Ge4Si3 [R3m], -1.2% equibiaxial strain in (0001) by PBEsol (remark: doubtful: the gap is so narrow that the bands may be inverted) -> electron effective mass m* 0.25 m₀
CuLu3S3Te2 [P-62m] by PBE -> harmonic average of the effective mass of holes over crystal directions 0.664 m₀